First-principles data

Formula & Symmetry & Case & Theory & Remark & Result \\
\hline
a-SiO2 (4.1 OH/nm²) & - & loss peak (mostly the O-H stretch of hydrogen-bonded OH bonded to Si) in the infrared difference spectrum (after less before, reacting groups only, field normal to the surface, 20 cm-1 line width) of the step O-H* + O-HfCl3* → (O)2HfCl2* + HCl (earlier: HfCl4 binds at O-H and loses Cl as HCl), cell covering 1.5 square nanometres & r2SCAN+rVV10 & not checked against measurements; one small patch, and a learned potential made the glass; the product may have lower forms & loss of infrared intensity per cell, expressed as that of a single line of equal height 18 km/mol \\
Ta & Im-3m & compressed along the [100] axis, cell otherwise free to relax & DFT-PBEsol & not checked against measurements; the functionals may not fail in the same way & first-peak true compressive stress of the perfect crystal 32.5 GPa; engineering compressive strain at the ideal compressive strength 17.5 % \\
vapor-phase conversion of HfCl4 and SiH3 into HfCl3 and SiH3Cl by an abstraction mechanism & - & - & r2SCAN-D4//ωB97X-D3(BJ) & the same calculation in ωB97M-V missed its lab check on activation energies; the saddle lies below the separated products; strong spin-orbit coupling is left out & activation enthalpy at 298 K relative to the separated reactants on the doublet surface 40.2 kJ mol⁻¹ \\
excess hydrogen atom in a-Pd78Cu6Si16 & - & mean over cells, at the highest saddle of the easiest endless path & DFT (r2SCAN) & a learned potential made the glass & distance from H to the nearest host atom 1.68 Å; coordination number of H 3 \\
layered hexagonal Al0.75Sc0.25N doped with 16.7 cat% La, held flat & - & in-plane cell vectors of the wurtzite phase's (0001) plane scaled by 0% biaxial strain, one special quasi-random Al28Sc12La8N48 cell & HSE06 on r2SCAN+rVV10 geometries & not checked against measurements & top of the valence band relative to that in the wurtzite film after aligning at the anion sites 0.37 eV; conduction band offset (this phase's CBM minus the wurtzite film's, aligned on the anions) -0.34 eV \\
the gas-phase dissociation SnOBr → SnBr + O & - & - & ωB97M-V//ωB97X-D3(BJ) & not checked against measurements & bond dissociation energy (BDE) at 0 K 3.35 eV \\
pair of neutral F and Kr atoms in vacuum & - & b = 0 trajectory on the lowest electronic state found, as a function of relative translational energy & scalar-relativistic LDA & not checked against measurements & closest-approach distance at 1 eV 1.669 Å; closest-approach distance at 3 eV 1.535 Å; closest-approach distance at 10 eV 1.313 Å; closest-approach distance at 30 eV 1.088 Å; closest-approach distance at 100 eV 0.857 Å; closest-approach distance at 300 eV 0.651 Å \\
an O vacancy in a stack of amorphous Al2O3 between TiN(001) electrodes & - & 5.4 Å from the electrode's outer plane at interface 1, in the amorphous Al2O3, at a site bonded to 3 Al, 8.6×10¹³ per cm² & LAK & one site in one model; includes a wider rearrangement of the stack; a lone defect's would differ; not checked against measurements & formation energy with EF at the electrode Fermi level, relative to O2 molecules 5.26 eV; E_scav of this O onto an interior N site of the electrode, that N pushed towards or into the interface (negative = favourable) 5.84 eV; reaction energy for O scavenging from this site by an existing N vacancy in the electrode (negative = exothermic) 0.77 eV; reaction energy for moving this site's oxygen atom to the nearer interface (negative = exothermic) 0.10 eV \\
Cl⁻ production by DEA to gas-phase IrCl2(OH) with IrCl(OH) as the neutral fragment & - & - & CCSD(T)//ωB97X-D3(BJ) & not checked against measurements; a ground state's spin is unsure & Eth (thermochemical, 0 K) -0.82 eV \\
antipolar orthorhombic (Pbca) Hf0.5Zr0.5O2 doped with 12.5 cat.% Nd, charge-compensated by oxygen vacancies on 3.12% of the O sites & - & zero external stress, random alloy modelled by one Hf14Zr14Nd4O62 SQS & DFT (r2SCAN) & not checked against measurements & ΔE relative to the polar Pca2_1 phase 0.5 meV per formula unit \\
a single Ta adatom on bare tetragonal W2N(001), of the β-Mo2N type & - & - & rev-vdW-DF2 & the adatom is metastable, as it's lower once it enters or rearranges the surface; the surface is metastable, as it has a lower form & nearest-neighbour distance to W at the preferred adsorption site 2.62 Å; perpendicular height over the clean surface's highest atom, in the most favorable site 1.38 Å; Bader charge in the most favourable adsorption site 0.32 e; absolute value of the Hirshfeld-projected spin moment on the adatom, most stable site 0.00 Bohr magnetons \\
electron-induced dipolar dissociation of gaseous TiF3(NH2) into TiF3⁺ and NH2⁻ & - & - & PBE0-D3(BJ)//ωB97X-D3(BJ) & not checked against measurements & Eth (thermochemical, 0 K) 12.28 eV \\